crystal	symmetry	case	method	atomic volume [Å3/atom]
Mn-Fe-Pt-Co compound MnFe3Pt2Co2	Pmmm	-	PBEsol	12.4
wolframite-type ScTaO4	P2/c	-	r2SCAN+D3(BJ)-ATM	11.6
ordered CuIn0.5Ga0.5O2	P-3m1	-	PBEsol+U	12.5
Ba2PbTiO6	Fm-3m	-	PBE	14.6
Cd2ZnSTe2	Imm2	-2% biaxial strain in the (001) plane	Stillinger-Weber (force field)	28.2
CuScW2O8 (copper scandium tungsten oxide)	P2	-	CHGNet 0.3.0+D3(BJ) (machine-learned potential)	11.6
CuPt-ordered In0.5Ga0.5Sb	R3m	+2.4% biaxial strain in the (0001) plane	PBE+D3	34.1
ordered In0.5Ga1.5O3	Cm	-	MACE-MPA-0 (machine-learned potential)	12.2